First-principles data

crystal	case	method	shortest Ir–Ir bond length [Å]	longest Ir-Ir bond distance [Å]	bond length between surface Ir and adsorbate N [Å]
O-covered Ir(111) (0.25 ML, fcc sites, 2×2)	surface Ir atom (bonded to 9 Ir, and to N of the adsorbate; 1.2 Å below the adsorbate-free surface's top heavy atom) beside intact adsorbed benzotriazole, coverage 0.98 per nm²	r²SCAN+rVV10	2.73	2.76	2.04